With r2SCAN, we obtain for Mg(HSeO3)2 [P21/c] a 1D RMS atomic displacement (H, 0 K) of 12.4 pm, a 1D RMS atomic displacement (H, 300 K) of 15.0 pm, a 1D RMS atomic displacement (O, 0 K) of 6.5 pm, a 1D RMS atomic displacement (O, 300 K) of 11.9 pm, a 1D RMS atomic displacement (Mg, 0 K) of 5.3 pm and a 1D RMS atomic displacement (Mg, 300 K) of 9.2 pm. With r2SCAN, we obtain for AlSb a 1D RMS atomic displacement (Al, 0 K) of 5.4 pm, a 1D RMS atomic displacement (Al, 300 K) of 10.6 pm, a 1D RMS atomic displacement (Sb, 0 K) of 4.0 pm and a 1D RMS atomic displacement (Sb, 300 K) of 10.0 pm. Calculations on chalcopyrite-ordered Ga2SbAs with r2SCAN yield a 1D RMS atomic displacement (Ga, 0 K) of 4.4 pm, a 1D RMS atomic displacement (Ga, 300 K) of 9.8 pm, a 1D RMS atomic displacement (As, 0 K) of 4.1 pm, a 1D RMS atomic displacement (As, 300 K) of 8.9 pm, a 1D RMS atomic displacement (Sb, 0 K) of 3.7 pm and a 1D RMS atomic displacement (Sb, 300 K) of 9.1 pm. With r2SCAN, we obtain for 4H-SiC [P63mc] a 1D RMS atomic displacement (C, 0 K) of 4.7 pm, a 1D RMS atomic displacement (C, 300 K) of 5.4 pm, a 1D RMS atomic displacement (Si, 0 K) of 3.9 pm and a 1D RMS atomic displacement (Si, 300 K) of 4.9 pm.